Computed values

layered Li₂MnO₃ by r2SCAN+U => average Li Bader charge 0.90 e, average Mn Bader charge 1.98 e, average O Bader charge -1.26 e
triclinic MnN (manganese mononitride) (P1̄) by r²SCAN => average Mn Bader charge 1.50 e, average N Bader charge -1.50 e
C10H22Cl2CuN2O8S2 (P-1) by r2SCAN+rVV10 => average Cl Bader charge 3.29 e
tetragonal Ba₂InOSr (P4/mmm) by r2SCAN+rVV10 => average Ba Bader charge 1.13 e, average Sr Bader charge 1.30 e, average In Bader charge -2.04 e, average O Bader charge -1.52 e
cubic CMg₂Ni₆ (Fm3̄m) by r²SCAN => average Mg Bader charge 1.59 e, average Ni Bader charge -0.36 e, average C Bader charge -1.01 e
monoclinic Cl₂Se₂Th (C2/m) by r2SCAN+rVV10 => average Th Bader charge 2.38 e, average Se Bader charge -0.50 e, average Cl Bader charge -0.69 e
monoclinic AtLiO₆Sr₂ (C2/m) by r²SCAN => average Li Bader charge 0.92 e, average Sr Bader charge 1.65 e, average At Bader charge 3.29 e, average O Bader charge -1.25 e
monoclinic KH₂PO₂ (potassium phosphinate) (C2/c) by r²SCAN => average K Bader charge 0.88 e, average H Bader charge -0.60 e, average P Bader charge 3.43 e, average O Bader charge -1.56 e
hexagonal As₂CaSr (P6̄2m) by r2SCAN+rVV10 => average Sr Bader charge 1.39 e, average Ca Bader charge 1.44 e, average As Bader charge -1.41 e
tetragonal Fe₅Ir₂Rh (I4/mmm) by r²SCAN => average Fe Bader charge 0.55 e, average Rh Bader charge -0.62 e, average Ir Bader charge -1.06 e
C9H10N4O2S (P-1) by r2SCAN+rVV10 => average C Bader charge 0.18 e, average H Bader charge 0.20 e, average O Bader charge -0.52 e, average N Bader charge -0.65 e, average S Bader charge -0.05 e
monoclinic Au₂O₁₆RaS₄ (C2/m) by r²SCAN => average Ra Bader charge 1.82 e, average Au Bader charge 1.32 e, average S Bader charge 4.04 e, average O Bader charge -1.29 e
cubic Ca₄P (Pm3̄m) by r2SCAN+rVV10 => average Ca Bader charge 0.59 e, average P Bader charge -2.34 e
tetragonal Ag₄Ba₂Bi₃Sn (P4̄m2) by r2SCAN+rVV10 => average Ba Bader charge 1.31 e, average Ag Bader charge -0.31 e, average Sn Bader charge -0.09 e, average Bi Bader charge -0.43 e
rhombohedral CaCdO₈Tl₄ (R3m) by r²SCAN => average Tl Bader charge 1.56 e, average Ca Bader charge 1.59 e, average Cd Bader charge 1.30 e, average O Bader charge -1.14 e
TaCr4Al (F-43m) by r²SCAN => average Ta Bader charge 0.56 e, average Cr Bader charge -0.41 e, average Al Bader charge 1.09 e
monoclinic Ca₂FeMoO₆ (C2/m) by r2SCAN+U => average Ca Bader charge 1.62 e, average Fe Bader charge 1.56 e, average Mo Bader charge 2.87 e, average O Bader charge -1.28 e
orthorhombic NiPt₅Rh₄ (Pmmm) by r²SCAN => average Ni Bader charge 0.44 e, average Rh Bader charge 0.19 e, average Pt Bader charge -0.24 e
tetragonal Ag₅Br₈Li (I4̄) by r2SCAN+rVV10 => average Li Bader charge 0.91 e, average Ag Bader charge 0.59 e, average Br Bader charge -0.48 e
K3NiBrF6 (P4/mbm) by r2SCAN+U => average K Bader charge 0.89 e, average Ni Bader charge 1.87 e, average Br Bader charge -0.77 e, average F Bader charge -0.63 e
tetragonal AuPtZr₄ (P4/mcc) by r²SCAN => average Zr Bader charge 0.92 e, average Pt Bader charge -1.98 e, average Au Bader charge -1.72 e
La2YScBi4 (P2/m) by r2SCAN+rVV10 => average La Bader charge 1.53 e, average Y Bader charge 1.69 e, average Sc Bader charge 1.57 e, average Bi Bader charge -1.58 e
Zr2Ni2Cu2InAl (P-4m2) by r²SCAN => average Zr Bader charge 1.49 e, average Ni Bader charge -1.17 e, average Cu Bader charge -0.82 e, average In Bader charge -0.11 e, average Al Bader charge 1.12 e
monoclinic Au₂HgK₆O (C2/m) by r²SCAN => average K Bader charge 0.72 e, average Au Bader charge -1.09 e, average Hg Bader charge -0.59 e, average O Bader charge -1.53 e
monoclinic Br₅MnNaPb (C2/c) by r2SCAN+U+rVV10 => average Na Bader charge 0.90 e, average Pb Bader charge 1.22 e, average Mn Bader charge 1.31 e, average Br Bader charge -0.69 e
trigonal Mo₂W (P3̄m1) by r²SCAN => average W Bader charge -0.17 e, average Mo Bader charge 0.09 e
rhombohedral Cl₆RhTl₂ (R3̄) by r2SCAN+rVV10 => average Tl Bader charge 0.83 e, average Rh Bader charge 1.11 e, average Cl Bader charge -0.46 e
Y3Ir2Sn4 (C2/m) by r²SCAN => average Y Bader charge 1.63 e, average Ir Bader charge -1.39 e, average Sn Bader charge -0.53 e
hexagonal B₂Co₃Er (P6/mmm) by r²SCAN => average Er Bader charge 1.54 e, average Co Bader charge -0.20 e, average B Bader charge -0.47 e
monoclinic BrClIIn₃ (P2₁/m) by r2SCAN+rVV10 => average In Bader charge 0.68 e, average I Bader charge -0.63 e, average Br Bader charge -0.69 e, average Cl Bader charge -0.73 e
V3Ir4Al8 (Pm-3m) by r²SCAN => average V Bader charge 0.62 e, average Ir Bader charge -4.25 e, average Al Bader charge 1.89 e
monoclinic AsSc₄SeTe₂ (P2/m) by r²SCAN => average Sc Bader charge 1.58 e, average As Bader charge -1.99 e, average Te Bader charge -1.35 e, average Se Bader charge -1.61 e